{"formula": "ZnCa4Sr3", "sg": "P4/mmm, tetragonal", "case": "Ca_Sr⁰ defect (site 1 of 2), 32-atom cell, from the pure elements", "xc": "r²SCAN+D3(BJ)-ATM", "E_f [eV]": -0.05}
{"formula": "MnAuCs2Br6", "sg": "I4/mmm, tetragonal", "case": "(100) surface, 11.6 Å film", "xc": "HISS", "electron affinity [eV]": 5.63}
{"formula": "Al2Au3NiZr2", "sg": "P3m1, trigonal", "case": "Al_Ni⁰ defect, 32-atom cell", "xc": "r2SCAN", "average DOS within approximately ±0.4 eV of the Fermi level [states/eV per atom]": 0.435}
{"formula": "Mn4SnSb3", "sg": "P-6m2", "xc": "PBEsol", "average DOS within approximately ±0.4 eV of the Fermi level [states/eV per atom]": 0.774, "spin polarisation near the Fermi level [%]": -30.93, "largest local magnetic moment (spin contribution) [μB]": 2.947}